DFT results

| Formula | System | Functional | Result |
|---|---|---|---|
| gas-phase proton-transfer reaction SiH₃N(CH₃)₂ + CH₃SH → SiH₃SCH₃ + HN(CH₃)₂ | - | ωB97X-D3(BJ) | Si-N distance (reacting bond in the first reactant) 1.72 Å; Si-N Mayer bond order (reacting bond in the first reactant) 1.11; Hirshfeld charge on the Si in the first reactant 0.34 e; H-S distance (reacting bond in the second reactant) 1.34 Å; H-S Mayer bond order (reacting bond in the second reactant) 0.98 |
| fourth transition state in the aqueous cleavage of the Si-N bond of Si(CH3)(NH2)2-NHSiH3 (a cluster model of SiCN) by HF2⁻ with NH4⁺ | 3 further explicit waters, etchant at 1 mol/L, its parts already together, associative path; at this point: H transfer | B3LYP-D4/C-PCM | Si-N distance (bond to the leaving group) 1.915 Å; magnitude of the imaginary frequency 976 cm-1 |